First-principles data

With HSE06+MBD-FI (on r2SCAN+rVV10's structures), we obtain for NaOH·H2O (space group Pbca) (scheme: MBD-FI, parts: layers) a HSE06+MBD-FI exfoliation energy of 22.1 meV Å⁻².

With HSE06+MBD-FI (on r2SCAN+U+rVV10's structures), we obtain for Co2ReO4(OH)3 (space group P-3) (scheme: MBD-FI, parts: layers) a HSE06+MBD-FI exfoliation energy of 7.9 meV Å⁻².